First-principles data

PtAg4Zn5 in P4/mmm was studied in DFT-r2SCAN, where its states at the Fermi level equals 0.26 per eV per atom.
V6RuRh5 in P2/m, no. 10 was studied in DFT-r2SCAN, where its states at the Fermi level equals 0.65 per eV per atom.
Within DFT-r2SCAN, Sc3HfPt2 in Pmc21, no. 26 is found to have a states at the Fermi level of 0.84 per eV per atom.
ZnGa7 in Fm-3m, no. 225 was studied in DFT-r2SCAN, where its states at the Fermi level equals 0.33 per eV per atom.
Within DFT-r2SCAN, Pd2Pt2Cu3 in C2/m, no. 12 is found to have a states at the Fermi level of 0.82 per eV per atom.
ScPt3In2 in Cmmm, no. 65 was studied in DFT-r2SCAN, where its states at the Fermi level equals 0.27 per eV per atom.
Within DFT-r2SCAN, Y2Zr5Ir3 in Cmc21 is found to have a states at the Fermi level of 0.96 per eV per atom.
Within DFT-r2SCAN, Sc2Mg2CuAgAu2 in P-4m2, no. 115 is found to have a states at the Fermi level of 0.52 per eV per atom.
Within DFT-r2SCAN, Co2B (dicobalt boride) in Pnma, no. 62 is found to have a states at the Fermi level of 0.83 per eV per atom.
Hf6FeGa2 in P-62m, no. 189 was studied in DFT-r2SCAN, where its states at the Fermi level equals 1.00 per eV per atom.
TiGa6 in P63/mmc, no. 194 was studied in DFT-r2SCAN, where its states at the Fermi level equals 0.38 per eV per atom.
Within DFT-r2SCAN, BaNiSi2 in R-3m is found to have a states at the Fermi level of 0.42 per eV per atom.
Within DFT-r2SCAN, ZrRu3B in Pm-3m is found to have a states at the Fermi level of 0.42 per eV per atom.
Within DFT-r2SCAN, Ta4NbMo5 in P4/mmm, no. 123 is found to have a states at the Fermi level of 0.59 per eV per atom.
Ca2Rh3Al in R-3m was studied in DFT-r2SCAN, where its states at the Fermi level equals 0.42 per eV per atom.
PdAgZn2 in P2/m, no. 10 was studied in DFT-r2SCAN, where its states at the Fermi level equals 0.29 per eV per atom.
Within DFT-r2SCAN, TbNiGe2 in Cmcm is found to have a states at the Fermi level of 0.39 per eV per atom.
La3NiAl3Sn2 in P-62m, no. 189 was studied in DFT-r2SCAN, where its states at the Fermi level equals 0.61 per eV per atom.
Ag5Zn2In2 in P-1, no. 2 was studied in DFT-r2SCAN, where its states at the Fermi level equals 0.25 per eV per atom.
Ag4Au4Sn in I4/mmm, no. 139 was studied in DFT-r2SCAN, where its states at the Fermi level equals 0.27 per eV per atom.
Within DFT-r2SCAN, Hf6Si2B in P-62m, no. 189 is found to have a states at the Fermi level of 0.44 per eV per atom.
BaSrIn2Sn2 in P63/mmc, no. 194 was studied in DFT-r2SCAN, where its states at the Fermi level equals 0.29 per eV per atom.
Within r2SCAN+rVV10, TaSb in P4/nmm, no. 129 is found to have a states at the Fermi level of 0.25 per eV per atom.
ω-Nb in P6/mmm was studied in DFT-r2SCAN, where its states at the Fermi level equals 0.90 per eV per atom.